| crystal | system | method | remark | result |
|---|---|---|---|---|
| gaseous HfCl4(OMe2)⁺ | doublet, cation of: tetrachloro(dimethyl ether)hafnium | ωB97X-D3(BJ) | - | energy of zero-point vibrations 2.375 eV |
| fluorinated (1̄11) surface of monoclinic HfO₂ with 18.3 F atoms per nm² | ligand transfer F* + B(CH3)3 → CH3* + BF(CH3)2, which hands CH3 to a top Hf atom (originally bonded to 5 F and 3 O), in-plane supercell area: 1.31 nm2 | ωB97M-V//r2SCAN+rVV10 | r2SCAN+rVV10 missed its lab check on barriers; the starting site has a lower form; the surface is metastable, as it has a lower form | barrier height measured from the adsorbed state 1.30 eV; transition-state energy relative to the separated reactants 0.87 eV; reverse activation energy from the adsorbed products 0.28 eV; overall barrier including desorption (largest rise from any state to a later one) 1.30 eV |
| interstitial H in a heterostructure of amorphous HfO₂ between TiN(111) electrodes carrying 5.2 extra O per square nanometre | interface #1, 0.9 Å from the electrode's outermost atomic layer, 8.6×10¹³/cm² | DFT-HSE06 | one site in one model; includes a wider rearrangement of the stack; run without spin; only its sign was checked against measurements | electron injection barrier shift (positive = EWF increase) 0.32 eV |
| substitutional B at the W site 5.1 Å below the Si-terminated (112) surface of tetragonal WSi₂ | off-site relaxation of B | rev-vdW-DF2 | this method missed its lab check on pure metals | substitutional incorporation energy (B source: gaseous BH₃ minus 3/2 H₂, W sink: crystalline W) 3.34 eV |
| bare NiSi(010), in the setting Pnma, whose b is the shortest axis | surface Si atom (bonded to 4 Ni and Si, and to Al of the adsorbate; 0.1 Å above the adsorbate-free surface's top heavy atom; one of 2 alike) beside reacted AlMeCl2 (split into AlCl2 (on Ni and Si) and CH3 (on Si)), coverage 0.89 per nm² | r2SCAN on r2SCAN+rVV10 geometries | the thin slab distorts; the surface is metastable, as it has a lower form; other products may be lower | initial-state Bader charge of Si (no core hole) -0.21 e; Si Bader charge (core-hole state, incl. hole charge) -0.85 e |
| bare amorphous InGaZnO4 | Cl atom (bonded to Ta, and to Ga of the surface) of intact adsorbed TaCl5, coverage 0.86 per nm² | r2SCAN ΔSCF on r2SCAN+rVV10 geometries | not checked against measurements; one small patch, and a learned potential made the glass; partly dissociated, with a bond stretched by over 18%; a bond of the surface opens | Cl 2p3/2 CLS (ref. Cl bonded to Ta in TaCl₅ gas, heavy-neighbour distance 2.32 Å) -0.10 eV; initial-state part of the Cl 2p3/2 shift (relative to Cl bonded to Ta in gaseous TaCl5, 2.32 Å from its heavy neighbour) 0.73 eV; final-state (screening) part of the Cl 2p3/2 shift (relative to Cl bonded to Ta in gaseous TaCl5, 2.32 Å from its heavy neighbour) -0.83 eV |
| pseudomorphic Ti on TiN(111) with 1 ML O in place of the next N layer | 2 monolayers | r2SCAN+rVV10 | an idealized termination | work function (WF) 3.95 eV; closest film–substrate contact to O, first film layer 2.17 Å; net atomic charge from Bader analysis, per first-layer atom 0.72 e; magnitude of the topmost atomic layer's Hirshfeld magnetic moment per atom (spin only) 1.50 μ_B; top-layer d-band center, ε_d − E_F 1.16 eV |
| hydroxylated (101) surface of α-cristobalite SiO₂, 4.9 OH nm⁻², all single silanols | reaction O-WF5* + H2O → O-WF4(OH)* + HF (co-reactant's ligand exchange; following O-H* + WF6 → O-WF5* + HF; the grafted W is bonded to one O of the surface), 1.63 nm² simulation cell | ωB97M-V//r2SCAN+rVV10 | r2SCAN+rVV10 missed its lab check on barriers | ΔE‡ (from the adsorbed state) 0.86 eV; transition-state energy relative to the separated reactants 0.19 eV; reverse activation energy from the adsorbed products 0.01 eV; overall energy barrier including desorption (largest rise from any state to a later one) 0.86 eV |
| gaseous W(CO)4(PF3) | name: tetracarbonyl(trifluorophosphine)tungsten | ωB97M-V//ωB97X-D3(BJ) | not checked against measurements | vertical electron affinity 1.98 eV; adiabatic electron affinity (AEA) 2.24 eV; vertical detachment energy (VDE) of the anion 2.54 eV |
| decomposition of Ir(CH₂CCH₂)* to Ir* + CH₂CCH₂* over silicon-terminated IrSi(011) (indexed with b < a < c) | - | optB88-vdW//rev-vdW-DF2 | the same calculation in rev-vdW-DF2 missed its lab check; DFT didn't follow the whole path | E_a from the adsorbed reactant 1.10 eV |
| polar orthorhombic (Pca21) ZrO2 with Ca on 3.12% of the cation sites and compensating vacancies on 1.56% of the O sites | (111) film at -1% biaxial strain, one quasi-random Zr31CaO63 cell, uniform polarization reversal with oxygen crossing the cation planes, through Pbcm | r2SCAN+rVV10 | - | transition-state cell volume normalised by the number of cation sites 33.11 Å3; computed band-gap energy (at the transition state) 3.66 eV |
| the gas-phase reaction HfCp2Cl2 + Si(NH2)4 → Hf(NHSi(NH2)3)CpCl2 + CpH | second reactant: a molecular model of an amino group; surface modeled: silicon nitride | PBE0-D3(BJ)//ωB97X-D3(BJ) | not checked against measurements; another of the model's groups binds in the highest saddle, which may lie too low | activation enthalpy at 298 K relative to the separated reactants on the singlet surface 58.4 kJ mol⁻¹ |
| reaction Ru(Me-amd)(CO)* → Ru(CO)* + Me-amd* on Ru/Si-terminated CsCl-type RuSi(110) | Me-amd: N,N'-dimethylacetamidinate | r2SCAN+rVV10//rev-vdW-DF2 | this method puts whole depositions too far uphill | Δ_rE for separately adsorbed species 0.72 eV |
| α-AlF3(01-12) at its fivefold site | reaction Al* + 3 F* + 3 SiH4(g) → Al vacancy + AlH3(g) + 3 SiH3F(g) at a top Al atom (originally bonded to 5 F), 1.92 nm² cell | HSE06-D3(BJ)//r2SCAN+rVV10 | r2SCAN+rVV10 missed its lab check on which materials etch | energy change of the overall reaction per etched atom 7.05 eV |
| the gas-phase dissociative electron attachment e⁻ + IrI4 → IrI3⁻ + I | - | r2SCAN-D4//ωB97X-D3(BJ) | not checked against measurements; a ground state's spin is unsure | thermochemical reaction threshold ΔE(0 K) -1.26 eV |
| hydrogenated silicon nitride glass (SiN:H, H atomic fraction 20%) represented by Si₄₄N₆₂H₂₆ | one H2O molecule, static geometry at the minimum-energy site of one simulation cell, centre 2.13 Å from the closest atom of the guest-free glass, closest contact H···N = 1.90 Å | r2SCAN+rVV10 | the glass is a bond-switching model; for the intact gas, which may also react with the glass | net Bader charge on the molecule -0.04 e; longest intramolecular bond length 0.987 Å; max. glass-atom displacement 0.14 Å; energy cost of deforming the glass 0.06 eV |